Calculated properties

Calculations on P on O's site in monoclinic HfO2 in P21/c (threefold O site, charge -1, P relaxed off the site, no free-carrier scattering, 1e20 defects/cm³) with PBEsol (partly with r²SCAN force constants) + T-matrix and Boltzmann transport (remark: the same calculation in r2SCAN missed its lab check on dopants that give free carriers; the defect's scattering is probably a little low; the host's anharmonic force constants fit less well than usual) yield a mean defect-induced phonon scattering rate at 1.5 THz of 6.5 ns⁻¹, a mean defect-induced phonon scattering rate at 2 THz of 40 ns⁻¹, a mean defect-induced phonon scattering rate at 3 THz of 76 ns⁻¹, a mean defect-induced phonon scattering rate at 4 THz of 76 ns⁻¹, a mean defect-induced phonon scattering rate at 6 THz of 120 ns⁻¹ and a mean defect-induced phonon scattering rate at 8 THz of 140 ns⁻¹. Calculations on a shorted capacitor with a tetragonal BaTiO3 (001) ferroelectric layer (P4mm) on SrRuO3(001) with SrO termination and under Al(001) (TiO2-ended film 17 cation planes thick, cubic perovskite SrRuO3 and fcc Al in-plane matched to the film, abrupt single-domain, down-polarized state reached by spontaneous switching from up) with r²SCAN+rVV10 (remark: not checked against measurements; an electrode reconstructed; carriers spilled into the film in r2SCAN+rVV10, so barriers and fields reflect a pinned band edge, not the interface) yield an internal electric field along the film normal (positive along the polarization) of 1.3 MV/cm. With CCSD(T)//ωB97X-D3(BJ), we obtain for gas-phase abstraction from VCl4 by SiCl3 to form VCl3 and SiCl4 (remark: the same calculation in ωB97M-V missed its lab check on transition metals' reaction enthalpies) a H(products) − H(reactants) at 298 K of -149.7 kJ/mol. Calculations on the reaction O-W(NtBu)2(NMe2)* + NH3 → O-W(NtBu)(NH2)(NHtBu)(NMe2)* (addition across a double bond; following O-H* + W(NtBu)2(NMe2)2 → O-W(NtBu)2(NMe2)* + HNMe2; the grafted W is bonded to one O of the surface) on α-cristobalite SiO2(101) slab with 4.9 single Si–OH groups per square nanometer of surface (cell area 1.63 nm²) with rev-vdW-DF2//r²SCAN+rVV10 (remark: not checked against measurements) yield a relative energy of the product (non-interacting reactants taken as zero) of 0.25 eV and a reaction energy referenced to the separated reactants, for the most favorable site found of -0.24 eV. Calculations on a B–B defect pair (B_Si–B_Si) in sinoite (Si2N2O) (charge -1, spin 1/2, about C1 symmetry, nucleus: N with 1 B at 1.59 Å and 2 Si at 1.71 to 1.73 Å, 2.64 Å from the atom with the most spin) with r²SCAN on HSE06 geometries (remark: in a test radical the isotropic part was over 25% off the all-electron value) yield a ¹⁴N isotropic hyperfine coupling constant of 6.92 MHz and an axial part b of the ¹⁴N hyperfine interaction (A∥ = a_iso + 2b) of 2.25 MHz. Calculations on an O atom (bonded to 2 In and 2 Ga at 1.94 to 2.38 Å) in amorphous oxide of In and Ga in the atomic ratio 2:1 (melt-quench model no. 6, without defects) with r2SCAN meta-GGA (remark: such values missed their lab check; a learned potential made the glass) yield a nuclear quadrupole coupling constant C_Q of ¹⁷O of 3.42 MHz and an asymmetry parameter η of the electric field gradient tensor of 0.71. Calculations on the reaction Si-H* + Ni(acac)2 → Si-Ni(acac)* + Hacac (ligand exchange on a hydrogen-ended surface) on H-covered Si(100)-(2×1) at 1 ML (one H per dimer atom) (1.18 nm² supercell) with r²SCAN+rVV10 yield a r(Ni-Si), bond formed, in the product geometry of 2.11 Å. With transition-state theory on HSE06-D3(BJ)//r²SCAN+rVV10, we obtain for the reaction Ge-H* + ZrCl4 → Ge-Cl* + ZrHCl3 (ligand's swap with surface hydrogen) on Ge(100)-(2×1), with one H on each dimer atom (1.28 nm² cell) (remark: not checked against measurements; the products lie above the transition state) a log10 of the number of barrier crossings per second per free site from the gas at 1 Torr, 100 °C of -5.1, a log10 of the number of barrier crossings per second per free site from the gas at 1 Torr, 200 °C of -3.8, a log10 of the number of barrier crossings per second per free site from the gas at 1 Torr, 300 °C of -3.0, a log10 of the number of barrier crossings per second per free site from the gas at 1 Torr, 400 °C of -2.3, a log10(k/s⁻¹) from the adsorbed state at 100 °C of -3.9 and a log10(k/s⁻¹) from the adsorbed state at 200 °C of -0.4. Calculations on the reaction Pb* + F* + H2(g) → PbH* + HF(g) at a top Pb atom (originally bonded to 7 F) on PbF2(111) in the β phase (1.35 nm² supercell) with HSE06-D3(BJ)//r²SCAN+rVV10 (remark: not checked against measurements; may include a rearrangement of the surface) yield a reaction energy of ligand uptake of 1.80 eV. Calculations on interstitial Ir in wurtzite GaN in P63mc (charge -1, atom: Ga with 2 N at 1.86 to 1.90 Å and 1 Ir at 2.19 Å, 2.2 Å from the defect) with r²SCAN ΔSCF (remark: such values missed their lab check, which had only other elements) yield a binding-energy shift of the Ga 2p photoemission peak from its position in the defect-free material of -0.42 eV, an initial-state Ga 2p binding-energy shift with respect to the pristine crystal of -0.03 eV and a core-hole screening component of the gallium 2p XPS chemical shift vs. the defect-free crystal of -0.39 eV. Calculations on cubic NaCl in Fm-3m, no. 225 (stretched along [111], otherwise unconstrained) with r2SCAN meta-GGA yield a ΔV/V0 at 15% tensile strain of 8.5 %, a ΔV/V0 at 17.5% tensile strain of 10.3 % and a ΔV/V0 at 20% tensile strain of 12.2 %. With harmonic transition-state theory on rev-vdW-DF2, we obtain for the reaction (CH3)2NNH2* → CH3N(CH2)NH2* + H* on Ru(0001) precovered with 1.9 chd per nm² (1.59 nm² cell, chd: 1,3-cyclohexadiene) (remark: this method missed its lab check on clean surfaces' barriers; may be too fast, as any rise to the separated fragments isn't counted) a base-10 logarithm of the forward reaction rate constant in s⁻¹ at 200 °C of 8.1, a base-10 logarithm of the forward reaction rate constant in s⁻¹ at 300 °C of 8.9 and a base-10 logarithm of the forward reaction rate constant in s⁻¹ at 400 °C of 9.5. With ωB97M-V/SMD//B3LYP-D4 with 12 explicit outer waters, we obtain for [Y(C6H6O7)(H2O)5]⁺(aq) (square antiprismatic, singlet, ligand bound by 1 alcohol OH and 2 carboxyl O, protonated at carboxyl O and coordinated alcohol O; ligand, in any protonation state: citrate) a total outer-water charge (IAO) of 0.47 e. Calculations on a Zn atom (neighbours O at 1.86, 1.89 and 1.96 Å; nearest metal Ga at 2.94 Å; 2.38 Å from the defect) at an O vacancy (charge +2; the missing O was bonded to 1 In and 2 Zn; nearest metals Zn at 2.0 Å, Zn at 2.4 Å, In at 2.7 Å, Ga at 3.1 Å and Ga at 3.5 Å) in amorphous In-Ga-Zn oxide (In:Ga:Zn = 1:1:2) with r2SCAN meta-GGA (remark: not checked against measurements; a learned potential made the glass; without the cell's charged background, about 0.2 eV higher per unit of positive charge; with the core hole its sign may differ) yield an initial-state zinc 1s core-electron binding energy minus its mean value in the film without defects of 1.03 eV and an initial-state contribution to the Zn 1s binding energy shift, referenced to the same atom with no defect present of 0.81 eV. Calculations on a N interstitial (N_i) in rhombohedral BaTiO3 (chemical potentials referenced to the elemental phases) with HSE06 hybrid DFT (remark: a lower state may be missing; an unsure finite-size correction; not checked against measurements) yield a defect formation energy of the +5 charge state for EF at the valence band edge of -2.68 eV. Calculations on a C atom (in a molecule with no bond to the surface; bonded to 3 H and C; one of 4 alike) of intact adsorbed SiH3(NiPr2) on bare Rh(111) (coverage 1.01 per nm²) with r²SCAN on r²SCAN+rVV10 geometries (remark: at best metastable, as a reacted form is lower) yield a Bader charge on C in the ground state of -0.03 e, a final-state partial charge on C from Bader analysis, including the charge of the core hole of -1.11 e, an adsorbate Bader electron gain in the core-hole state (overstates charge transfer) of 0.33 and a range of initial-state C 1s core-level shifts among like atoms (max − min) of 0.21 eV. With r²SCAN ΔSCF on HSE06 geometries, we obtain for a Ga atom (bonded to 5 O at 1.81 to 2.09 Å; 2.5 Å from the defect's centre; 0.1 Å into the β-Ga2O3 from the interface) at interstitial H (charge +1; 0.1 Å into the amorphous Al2O3 from the interface) in a stack of amorphous Al2O3 layer on beta-Ga2O3(-201) (remark: atoms' shifts narrowly missed their lab check; one small model of the interface; the glass has partly ordered) a Ga 2p BE shift vs. the same atom without the defect of 0.78 eV. Calculations on CHOH on Ir(111) with 7.8 preadsorbed Cl atoms per nm² (supercell area of 1.03 nm²) with rev-vdW-DF2 (remark: the layer rearranges into a higher form than its reference, and a lower one may exist; the search may have missed a lower arrangement of the layer) yield a net QTAIM charge on the adsorbate of 0.24 e, an adsorption-induced work function change of -0.20 eV and a highest unscaled harmonic adsorbate frequency ω_max of 3020 cm-1. Calculations on the aqueous cleavage of the Ti-N bond of Ti(NH2)3-NHTi(NH2)3 (a cluster model of a nitrogen-rich nitride of Ti) by HF2⁻ (3 additional explicit water molecules, 1 M etchant, pathway in which the metal first binds the incoming group) with PBE0-D3(BJ)/SMD//B3LYP-D4 (remark: this method missed its lab check; no saddle was found, so a constrained structure stands in for it; includes the metal's uptake of water; the metal may hold too few waters; forms with a further bridge, which can be much lower, were left out) yield a ΔG‡(TS2) with respect to the separated reactants for Ti–N bond scission at 25 °C of -311.7 kJ/mol. With rev-vdW-DF2//r²SCAN+rVV10, we obtain for the reaction WCl5 → WCl4* + Cl* (dissociative adsorption) on adsorbate-free Ta(110) (1.23 nm² supercell) (remark: not checked against measurements) a precursor-state adsorption energy before reaction (negative = bound) of -6.91 eV and an energy of reaction from isolated reactants to product, at the best site identified of -7.65 eV. With rev-vdW-DF2, we obtain for the reaction ScCp3* → Sc(cyclo[CCHCHCHCH])Cp2* + H* on Al/Sc-terminated Al3Sc(111) precovered with 6.9 CH3 per nm² (2.03 nm² cell) (remark: this method missed its lab check on clean surfaces' barriers; the surface itself rearranges; the layer rearranges into a higher form than its reference, and a lower one may exist; it binds differently on the clean surface) a transition-state destabilization relative to the clean surface, both energies referenced to the gas (positive = less stable) of 1.11 eV. With DD-PBE0 on HSE06 geometries, we obtain for a Mg–Si defect pair (Mg_Zr–Si_Zr) in monoclinic ZrO2 (charge -1, spin 1/2, about C1 symmetry, nucleus: Zr with 7 O at 2.09 to 2.19 Å, 2.09 Å from the atom with the most spin) (remark: this charge is never the stable one; the isotropic part is numerically unsure by about 3 MHz; the isotropic part lacks core polarization) an isotropic ⁹¹Zr HFCC of 12.2 MHz. With DD-PBE0 on HSE06 geometries, we obtain for a Co dopant on an Al site (Co_Al) in wurtzite AlN (charge +1, spin 5/2, about C3v symmetry, nucleus: N with 4 Al at 1.89 Å, 4.74 Å from the atom with the most spin, mean of 9 alike) a ¹⁴N isotropic hyperfine coupling constant of 0.28 MHz, an axial part b of the ¹⁴N hyperfine interaction (A∥ = a_iso + 2b) of 0.20 MHz, a CQ(¹⁴N) of 0.12 MHz and a Voronoi atomic spin population ρ of 0.013 electrons. Calculations on an N atom (in C7H20NSi, which has no bond to the surface; bonded to H, 2 C and Si; donating an H bond to O) of reacted SiMe3(NEt2) (turned into C7H20NSi (with H from the slab, with no bond to the surface)) on surface-hydroxylated anatase TiO2(001) (4.7 OH_t/nm²) (surface coverage 0.78 nm⁻²) with r²SCAN+rVV10 (remark: the real surface's full reconstruction is left out; other products may be lower) yield a d_N-H of 1.07 Å, a d_N-C of 1.50 Å, a d_N-Si of 1.86 Å, a H···O distance of the donated hydrogen bond of 1.59 Å and a height above the topmost non-hydrogen atom of the adsorbate-free surface of 2.3 Å. Calculations on a substitutional Sb impurity (Sb_Ag) in cubic Ag in Fm-3m, no. 225 with optB86b-vdW on r²SCAN geometries (remark: not checked against measurements) yield a Sb defect formation energy (reference: elemental bulk Sb) of 0.08 eV. Calculations on the gas-phase ligand exchange Rh(CH2CHCH2)3 + Al(N(CH3)2)3 → Rh(CH2CHCH2)2(N(CH3)2) + Al(CH2CHCH2)(N(CH3)2)2 with r²SCAN-D4//ωB97X-D3(BJ) (remark: not checked against measurements) yield a TS enthalpy at 298 K relative to separated reactants (singlet pathway, step 1 of 2) of 52.7 kJ/mol. Calculations on aqueous Ge-O scission with HF as the etching species (GeH(SiH3)2-OH cluster for SiGe) (associative pathway, 3 additional explicit waters, etchant concentration 1 mol/L) with PBE0-D3(BJ)/SMD//B3LYP-D4 (remark: this method missed its lab check) yield a Gibbs free energy of the reactant complex relative to the separated reactants at 25 °C of 13.3 kJ/mol, a first transition-state Gibbs energy referenced to infinitely separated reactants (germanium–fluorine bond formation and 4 hydrogen transfers, 25 °C) of 61.9 kJ/mol, a free energy ΔG of the reaction intermediate referenced to infinitely separated reactants (adduct, 25 °C) of 12.9 kJ/mol and a product-complex free energy at 25 °C, referenced to the free reactants of 12.8 kJ/mol. With r²SCAN+rVV10, we obtain for an MFM capacitor at V = 0 (film: Pca21 ZrO2 (001), both electrodes: TiN (111) with Ti termination) (8 cation planes thick, rock-salt TiN strained to fit the film, abrupt single-domain model, polarization counted from cubic fluorite, with 1/2 O added and 1/2 H added for each outermost cation at its top interface, polarized away from the top interface) (remark: the same calculation in HSE06 missed its lab check; a band edge is near the Fermi level in r2SCAN+rVV10, so carriers may spill into the film; electrons in the film probably pin an interface's barrier) a Schottky barrier for electrons ΦBn (P away from the contact) of 0.81 eV, an n-type Schottky barrier with polarisation pointing towards the interface of 0.22 eV, a depth of the valence-band maximum below the electrode Fermi level (P away from the interface) of 3.61 eV and a hole SBH at the interface on the head side of the polarization vector of 4.20 eV. With r²SCAN+rVV10//rev-vdW-DF2, we obtain for Si2Cl6/Mo3Si(110) (Si-terminated, Si precoverage 8.9 nm⁻²) (supercell area of 1.35 nm²) (remark: the same calculation in rev-vdW-DF2 missed its lab check on clean surfaces; it binds differently on the clean surface) a ΔE_ads relative to the clean surface (positive = weaker adsorption) of 0.09 eV. With r²SCAN+rVV10, we obtain for the reaction Zn(CH3)2(g) → ZnCH3* + CH3* (dissociative adsorption; ZnCH3 goes to the P atom and CH3 to the In atom) at two top atoms that face each other across a trough (bare In and bare P) on clean InP(110) (1.47 nm² cell) a R(Zn-P) in the transition-state geometry, new bond of 2.45 Å, a R(C-In) in the transition-state geometry, new bond of 2.41 Å, a d(Zn–C) at the TS (bond cleaved) of 2.11 Å and a lower limit of the transition-state imaginary frequency of 203 cm-1. Calculations on Hf on Al's site next to Mg on Al's site in θ-Al2O3 in C2/m (in its lowest form at each charge) with HSE06 hybrid DFT (remark: the supercell may bias an open shell's anisotropy; not checked against measurements) yield a dΔE_f/dε for (001) in-plane biaxial strain (positive in tension), q = -1, εF = 0 at the VBM of -403 meV/% and a rate of change of formation energy with axial tensile strain, stress applied along [100] only, charge -1, electron chemical potential at the valence band maximum of -97 meV/%. With HSE06 hybrid DFT, we obtain for C on O's site in HfZrO4 in Pc (on the O site with 2 Hf + 2 Zr neighbours at a mean 2.19 Å, net spin 0 μB at charge +2 and 1 μB at charge +1, in a metastable form at charge +1) (remark: it has rearranged away from the named sites; one charge is never the lowest (negative U); such values missed their lab check) a reorganization energy in charge state +2, from the optimized geometry of charge state +1 of 1.09 eV, a Huang–Rhys factor S for relaxation in charge state +2 from the geometry of charge state +1 of 36, an accepting-mode phonon energy ħΩ for charge state +2, along the +2/+1 configuration coordinate of 25 meV, a reorganization energy in charge state +1, from the optimized geometry of charge state +2 of 1.00 eV, a Huang–Rhys factor S for relaxation in charge state +1 from the geometry of charge state +2 of 31 and an accepting-mode phonon energy ħΩ for charge state +1, along the +2/+1 configuration coordinate of 26 meV.